ligand substitution in water (C$_2$O$_4$²⁻ + [Mo(H$_2$O)$_6$]³⁺ ⇌ [Mo(C$_2$O$_4$)(H$_2$O)$_4$]⁺ + 2 H$_2$O), ligand, in any protonation state: oxalate by r²SCAN-D4/SMD//B3LYP-D4 with no outer waters (remark: the same calculation in ωB97M-V/SMD missed its lab check; the method's mean absolute error on like measurements is 10.1 log units) -> log10 K$_{assoc}$ at T = 25 °C 25.4
amorphous phosphosilicate with a 1:8 phosphorus-to-silicon atom ratio (represented by Si$_{32}$P$_4$O$_{74}$), reaction P=O + HCl → P(Cl)-OH of one molecule with one P=O bond, at one 1.45 Å bond picked as typical, with the attacked P bonded to O at 1.45, O at 1.57, O at 1.57 and O at 1.58 Å, and the double bond's O to 1 P, before the molecule comes by r²SCAN+rVV10 (remark: the glass is a bond-switching model) -> attacked-P Bader charge 3.76 e, double-bond O Bader charge -1.47 e
initial intermediate of aqueous acid hydrolysis with H$_3$O⁺ of the Si-O bond in Si(OH)$_2$F-OSi(OH)$_3$, a cluster model for SiO$_2$, 2 further explicit waters, etchant at 1 mol/L, associative path; at this point: adduct by B3LYP-D4/C-PCM -> Si–O distance to the leaving group 1.647 Å
gaseous Al(NMe2), name: (dimethylamido)aluminium by binary-encounter-Bethe (BEB) theory on G0W0 levels//ωB97X-D3(BJ) (remark: not checked against measurements) -> total electron-impact ionization cross section at 70 eV 12.3 Å², total electron-impact ionization cross section at 100 eV 11.6 Å², total electron-impact ionization cross section at 200 eV 8.87 Å², total electron-impact ionization cross section at 500 eV 5.06 Å², total electron-impact ionization cross section at 1000 eV 3.03 Å²
ZrO$_2$ on Si(001) with an interfacial SiO$_2$ layer, O atom (bonded to 2 Si at 1.60 to 1.68 Å with an angle of 146°; 2.5 Å from the defect's centre; at the Si/SiO2 interface at the channel's upper face) at interstitial H (charge +1; 0.9 Å into the Si from the Si/SiO2 interface at the channel's upper face) in a stack by r²SCAN ΔSCF on HSE06 geometries (remark: atoms' shifts narrowly missed their lab check; one small model of the interface) -> ΔE$_B$(O 1s) relative to the same atom in the defect-free system 0.93 eV
grain boundary diffusion of C along the Σ7 (321)[-111] symmetric tilt boundary in fcc Au by DFT (r2SCAN) (remark: this method missed its lab check) -> substitutional C energy relative to the most stable C site there 0.36 eV, E(C_i) − E(most stable C state there) 0.00 eV
wurtzite GaN in P63mc, As on N's site next to a vacancy of N, net spin 0 μB at charge +1 and 1 μB at charge 0, in a metastable form at charge +1 by DFT (r2SCAN) (remark: such values missed their lab check) -> emission FWHM at 0 K for hole capture in charge state 0 0.37 eV
Ni substituting for Ru at the coincidence interface of RuAl(110) with Ti-terminated TiN(111), one solute atom per 1.64 nm², matched at 13:21 surface cells, rotated by 11.3°, TiN strained by 1.7% and -1.2% by RPBE (remark: not checked against measurements; an idealized interface, with no sites tried inside the TiN) -> impurity segregation energy at the most favourable site with respect to a substitutional lattice site in bulk RuAl (negative = exothermic) -0.02 eV
ZrSiO4 in I41/amd, Al on Si's site next to N on O's site, charge +3, spin 1/2, about C1 symmetry, nucleus: Zr with 8 O at 2.08 to 2.65 Å, 3.44 Å from the atom with the most spin by PBEsol on HSE06 geometries (remark: the isotropic part lacks core polarization) -> b(⁹¹Zr) (axial hf coupling, A∥ = a + 2b) -2.21 MHz
ScAl in Pm-3m, Be migration by the vacancy mechanism, on Sc's site, paired with a vacancy of Sc by optB86b-vdW on r²SCAN geometries (remark: not checked against measurements; may not be converged with the cell's size) -> impurity–vacancy binding energy (positive if attractive) 0.20 eV
gas-phase dissociative ionization e⁻ + GaMe2(SMe) → GaMe2 + SMe⁺ (rearranged) + 2 e⁻ by ωB97M-V//ωB97X-D3(BJ) (remark: not checked against measurements) -> thermochemical threshold at 0 K 11.42 eV
a-InGaO (In:Ga = 1:5), Ga atom (bonded to 4 O; 3.70 Å from the defect) at an O vacancy (charge 0; the missing O was bonded to 3 Ga; nearest metals Ga at 1.5 Å, Ga at 1.8 Å, Ga at 2.4 Å, Ga at 2.9 Å and In at 3.6 Å) by DFT (r2SCAN) (remark: such values missed their lab check; a learned potential made the glass) -> gallium-71 quadrupolar coupling C_Q 13.4 MHz, electric-field-gradient (EFG) asymmetry η 0.17
the reaction NbF5* → NbF4* + F* on Si-terminated NbSi2(10-12) precovered with 5.2 I per nm², 1.53 nm² cell by RPBE//rev-vdW-DF2 (remark: the saddle is mainly another motion than the bond's breaking; the reactant is unbound in this method, so this means little) -> energy barrier for the surface reaction from the adsorbed initial state 0.16 eV
FeSi-type RuSi in P213, interstitial Mn by DD-RSH-CAM -> nearest-neighbour Mn–Si distance, charge state +2 2.18 Å, nearest-neighbour Mn–Si distance, charge state +1 2.18 Å, nearest-neighbour Mn–Si distance, charge state 0 2.18 Å, nearest-neighbour Mn–Si distance, charge state -1 2.19 Å
rhombohedral Bi$_2$Se$_3$ in R-3m, gold interstitial defect (Au$_{\mathrm{i}}$) by hybrid DFT (HSE06) -> nearest-neighbour Au–Se distance, charge state +3 2.40 Å, nearest-neighbour Au–Se distance, charge state +1 2.45 Å
metathesis reaction WOCl$_4$ + GeH$_4$ → WH(O)Cl$_3$ + GeH$_3$Cl in the gas phase by CCSD(T)//ωB97X-D3(BJ) (remark: not checked against measurements) -> enthalpy of reaction at 298 K 12.4 kJ mol⁻¹